Calculations on MgSnN2 (space group P3m1) with r2SCAN yield a V/N of 14.0 Å^3/atom.